Calculated properties

| Crystal | Symmetry | Method | Result |
|---|---|---|---|
| Au5InSi | P4/mmm | r²SCAN | R(450 nm) 60 %; R(550 nm) 71 %; R(633 nm) 75 %; R(650 nm) 76 % |
| Cs4Ag2AsP | Amm2 | r2SCAN+rVV10 | electron effective mass m* 0.41 mₑ |
| RbAuI6 | P-1 | r2SCAN+rVV10 | E_f -0.5 eV per atom |
| V6O7F5 | P1 | r2SCAN+U | effective mass m_n* for electrons 13° away from [1−10] 2.7 mₑ; effective mass m_n* for electrons 14° away from [11−1] 6.8 mₑ; effective mass m_n* for electrons 12° away from [111] 12 mₑ |